First-principles data

[HSE06 hybrid DFT] h-BN (space group P6_3/mmc), (Mg_B + N_B) complex, at the measured lattice, charge 0, spin 1/2, about C1 symmetry, nucleus: N with 1 N at 1.31 Å, 1 B at 1.44 Å and 1 Mg at 1.94 Å, 1.31 Å from the atom with the most spin: isotropic ¹⁴N hyperfine coupling a = 6.48 MHz, axial ¹⁴N hyperfine coupling b (A∥ = a + 2b) = 11.3 MHz, net spin on the atom (in its Voronoi cell) = 0.207 electrons, net s spin on the atom (in its PAW sphere) = 0.004 electrons, net p spin on the atom (in its PAW sphere) = 0.123 electrons
[DD-PBE0 on HSE06 geometries] wurtzite GaN (space group P63mc), Al on Ga's site next to interstitial F, charge 0, spin 1/2, about Cs symmetry, nucleus: N with 4 Ga at 1.93 to 1.97 Å, 2.69 Å from the atom with the most spin (remark: this charge is never the stable one): isotropic ¹⁴N hyperfine coupling a = 15.6 MHz, axial ¹⁴N hyperfine coupling b (A∥ = a + 2b) = 4.47 MHz, quadrupole coupling eQVzz/h of ¹⁴N = 0.30 MHz, net spin on the atom (in its Voronoi cell) = 0.082 electrons
[HSE06 hybrid DFT] wurtzite AlN, (Li_Al + Mg_Al) complex, charge -1, spin 1, about Cs symmetry, nucleus: N with 3 Al at 1.82 to 1.85 Å and 1 Li at 1.92 Å, 3.23 Å from the atom with the most spin, mean of 2 alike: isotropic ¹⁴N hyperfine coupling a = 2.48 MHz, axial ¹⁴N hyperfine coupling b (A∥ = a + 2b) = 1.35 MHz, quadrupole coupling eQVzz/h of ¹⁴N = -0.53 MHz, field-gradient asymmetry η = 0.32, net spin on the atom (in its Voronoi cell) = 0.062 electrons, net s spin on the atom (in its PAW sphere) = 0.003 electrons
[DD-PBE0 on HSE06 geometries] β-Si3N4, (C_N + Si_N) complex, charge -1, spin 1/2, on the N site with 3 Si at a mean 1.73 Å and the N site with 3 Si at a mean 1.73 Å, about C1 symmetry, nucleus: N with 3 Si at 1.71 to 1.75 Å, 1.75 Å from the atom with the most spin (remark: this charge is never the stable one): isotropic ¹⁴N hyperfine coupling a = 44.6 MHz, axial ¹⁴N hyperfine coupling b (A∥ = a + 2b) = 2.04 MHz, quadrupole coupling eQVzz/h of ¹⁴N = -2.04 MHz, net spin on the atom (in its Voronoi cell) = 0.055 electrons
[HSE06 hybrid DFT] sinoite (Si2N2O), Bi_Si, charge 0, spin 1/2, about C1 symmetry, nucleus: N with 2 Si at 1.70 to 1.71 Å and 1 Bi at 2.10 Å, 3.35 Å from the atom with the most spin: isotropic ¹⁴N hyperfine coupling a = 19.6 MHz, axial ¹⁴N hyperfine coupling b (A∥ = a + 2b) = 4.89 MHz, quadrupole coupling eQVzz/h of ¹⁴N = -2.54 MHz, field-gradient asymmetry η = 0.62, net spin on the atom (in its Voronoi cell) = 0.086 electrons, net s spin on the atom (in its PAW sphere) = 0.008 electrons